Calculated properties

[WC] BeHg4Te5, (010) slab, about 9 Å thick (on the ordered crystal's own axes), with S for the outermost Te: electron affinity = 4.79 eV
[HISS] MnSe2O5 (space group C2/c), (001) surface, 5.1 Å film: electron affinity = 2.02 eV
[r2SCAN+D3(BJ)] RbLiSnCl6 (space group P312), (11-20) surface, 13.0 Å film: electron affinity = 4.93 eV
[vdW-DF3-opt1] half-Heusler TiIrAs (space group F-43m), (110) surface, 4.2 Å film: electron affinity = 4.19 eV